Formula  Symmetry  Theory  Result  observed
Ag3SnTe3  P21/c, monoclinic  DFT (r2SCAN)  mass per unit volume 6.17 g/cm3; energy above the lowest-energy combination of other phases 82 meV atom⁻¹; crystal binding energy relative to isolated atoms 2.74 eV atom⁻¹  -
Bi6MoO12  R-3, rhombohedral  DFT (r2SCAN)  mass per unit volume 8.76 g/cm3; energy above the lowest-energy combination of other phases 30 meV atom⁻¹; crystal binding energy relative to isolated atoms 4.26 eV atom⁻¹  -
Sc5O2  C2/c, monoclinic  r2SCAN+rVV10  mass per unit volume 3.67 g/cm3; energy above the lowest-energy combination of other phases 47 meV atom⁻¹; crystal binding energy relative to isolated atoms 5.65 eV atom⁻¹; electronic density of states at the Fermi level N(EF) 0.17 per eV per atom  -
KNd2NbO6  P21/c, monoclinic  DFT (r2SCAN)  mass per unit volume 5.55 g/cm3; energy above the lowest-energy combination of other phases 91 meV atom⁻¹  -
Hg(C5H3N6)2·2H2O  P21/c, monoclinic  r2SCAN+rVV10  mass per unit volume 2.46 g/cm3; energy above the lowest-energy combination of other phases 298 meV atom⁻¹; crystal binding energy relative to isolated atoms 4.70 eV atom⁻¹  -
Mg3Al4Mo(HPO4)4(PO4)4·8H2O  P1, triclinic  PBE0  mass per unit volume 2.45 g/cm3; energy above the lowest-energy combination of other phases 37 meV atom⁻¹  -
α-FeSO4  Cmcm  r2SCAN+U  mass per unit volume 3.61 g/cm3; energy above the lowest-energy combination of other phases -64 meV atom⁻¹  density = 3.65 g/cm³ (α, CrVO4 type, powder, X-ray density)
Mg2MnWO6  R3, rhombohedral  r2SCAN+U  mass per unit volume 5.86 g/cm3; energy above the lowest-energy combination of other phases 17 meV atom⁻¹  -
dimolybdenum nitride  P63/mmc, hexagonal  DFT (r2SCAN)  mass per unit volume 9.48 g/cm3; energy above the lowest-energy combination of other phases 19 meV atom⁻¹; crystal binding energy relative to isolated atoms 5.69 eV atom⁻¹; electronic density of states at the Fermi level N(EF) 0.80 per eV per atom  Mo2N (phase not stated): density = 9.46 g/cm³
Ca16TiSn15O48  P-1, triclinic  r2SCANh  mass per unit volume 5.51 g/cm3; energy above the lowest-energy combination of other phases 2 meV atom⁻¹  -
Fe2Zn5  P3m1, trigonal  DFT (r2SCAN)  mass per unit volume 7.65 g/cm3; energy above the lowest-energy combination of other phases 15 meV atom⁻¹; crystal binding energy relative to isolated atoms 2.40 eV atom⁻¹; electronic density of states at the Fermi level N(EF) 0.32 per eV per atom  -
NiCuSb2  Pmma, orthorhombic  DFT (r2SCAN)  mass per unit volume 8.32 g/cm3; energy above the lowest-energy combination of other phases 41 meV atom⁻¹; crystal binding energy relative to isolated atoms 3.51 eV atom⁻¹; electronic density of states at the Fermi level N(EF) 0.49 per eV per atom  -
PtSnO4  I41md, tetragonal  DFT (r2SCAN)  mass per unit volume 9.10 g/cm3; energy above the lowest-energy combination of other phases 18 meV atom⁻¹; crystal binding energy relative to isolated atoms 4.61 eV atom⁻¹  -
AlB2-type gadolinium disilicide  -  DFT (r2SCAN)  mass per unit volume 6.12 g/cm3; energy above the lowest-energy combination of other phases 46 meV atom⁻¹; crystal binding energy relative to isolated atoms 5.03 eV atom⁻¹; electronic density of states at the Fermi level N(EF) 0.34 per eV per atom  GdSi2 (phase not stated): density = 6.43 g/cm³
Mn5Rh2  C2/m, monoclinic  DFT (r2SCAN)  mass per unit volume 8.13 g/cm3; energy above the lowest-energy combination of other phases 21 meV atom⁻¹; crystal binding energy relative to isolated atoms 4.20 eV atom⁻¹; electronic density of states at the Fermi level N(EF) 0.30 per eV per atom  -
perovskite sodium magnesium fluoride  Pnma, orthorhombic  DFT (r2SCAN)  mass per unit volume 3.12 g/cm3; energy above the lowest-energy combination of other phases -24 meV atom⁻¹; crystal binding energy relative to isolated atoms 4.60 eV atom⁻¹  density = 3.058 g/cm³ (orthorhombic perovskite, 298 K)
NaGaTe2  I4/mcm, tetragonal  DFT (r2SCAN)  mass per unit volume 4.97 g/cm3; energy above the lowest-energy combination of other phases 8 meV atom⁻¹; crystal binding energy relative to isolated atoms 2.83 eV atom⁻¹  -
Pd2CdAl  Fm-3m, cubic  DFT (r2SCAN)  mass per unit volume 9.36 g/cm3; energy above the lowest-energy combination of other phases 106 meV atom⁻¹; crystal binding energy relative to isolated atoms 3.83 eV atom⁻¹; electronic density of states at the Fermi level N(EF) 0.34 per eV per atom  -
Pr2HgSi2  P4/mbm, tetragonal  DFT (r2SCAN)  mass per unit volume 7.42 g/cm3; energy above the lowest-energy combination of other phases 38 meV atom⁻¹; electronic density of states at the Fermi level N(EF) 0.38 per eV per atom  -
half-Heusler ThRhSb  -  DFT (r2SCAN)  mass per unit volume 10.07 g/cm3; energy above the lowest-energy combination of other phases -118 meV atom⁻¹; crystal binding energy relative to isolated atoms 5.82 eV atom⁻¹  -
FeAlTiO5  C2/m, monoclinic  r2SCAN+U  mass per unit volume 4.02 g/cm3; energy above the lowest-energy combination of other phases 59 meV atom⁻¹  -
hafnium triselenide  P21/m, monoclinic  r2SCAN+D4  mass per unit volume 7.21 g/cm3; energy above the lowest-energy combination of other phases -7 meV atom⁻¹  -
K3Mg2Cl7  I4/mmm, tetragonal  r2SCAN+rVV10  mass per unit volume 2.25 g/cm3; energy above the lowest-energy combination of other phases 16 meV atom⁻¹; crystal binding energy relative to isolated atoms 3.58 eV atom⁻¹  -
Nb6Cu7  R-3m, rhombohedral  DFT (r2SCAN)  mass per unit volume 8.87 g/cm3; energy above the lowest-energy combination of other phases 36 meV atom⁻¹; crystal binding energy relative to isolated atoms 5.05 eV atom⁻¹; electronic density of states at the Fermi level N(EF) 0.73 per eV per atom  -
TbNi2P2  I4/mmm, tetragonal  DFT (r2SCAN)  mass per unit volume 8.05 g/cm3; energy above the lowest-energy combination of other phases -13 meV atom⁻¹; electronic density of states at the Fermi level N(EF) 0.31 per eV per atom  -
Bi4As2S3  P-3m1, trigonal  r2SCAN+rVV10  mass per unit volume 7.57 g/cm3; energy above the lowest-energy combination of other phases 60 meV atom⁻¹; crystal binding energy relative to isolated atoms 3.05 eV atom⁻¹  -
δ-tantalum nitride  -  DFT (r2SCAN)  mass per unit volume 15.24 g/cm3; crystal binding energy relative to isolated atoms 7.33 eV atom⁻¹; electronic density of states at the Fermi level N(EF) 0.365 per eV per atom  density = 15.6 g/cm³ (δ, fcc); TaN (hexagonal, P-62m): cohesive energy = 7.8 eV per atom (atomization enthalpy at 298 K, thermochemical cycle)
Ba4GaGe3  Pmm2, orthorhombic  DFT (r2SCAN)  mass per unit volume 5.16 g/cm3; energy above the lowest-energy combination of other phases 21 meV atom⁻¹; crystal binding energy relative to isolated atoms 3.49 eV atom⁻¹; electronic density of states at the Fermi level N(EF) 0.32 per eV per atom  -
Hf2Ir3Si4  Cmce, orthorhombic  DFT (r2SCAN)  mass per unit volume 12.89 g/cm3; energy above the lowest-energy combination of other phases 57 meV atom⁻¹; crystal binding energy relative to isolated atoms 6.78 eV atom⁻¹; electronic density of states at the Fermi level N(EF) 0.27 per eV per atom  -
CaNb2O6  C2/m  DFT (r2SCAN)  mass per unit volume 4.31 g/cm3; energy above the lowest-energy combination of other phases 16 meV atom⁻¹; crystal binding energy relative to isolated atoms 6.67 eV atom⁻¹  CaNb2O6 (Pbcn): density = 4.72 g/cm³
CaCu2O2  I41/amd, tetragonal  r2SCAN+U+rVV10  mass per unit volume 5.19 g/cm3; energy above the lowest-energy combination of other phases 31 meV atom⁻¹  -
BaAg5  P6/mmm, hexagonal  DFT (r2SCAN)  mass per unit volume 8.22 g/cm3; energy above the lowest-energy combination of other phases -10 meV atom⁻¹; electronic density of states at the Fermi level N(EF) 0.55 per eV per atom  -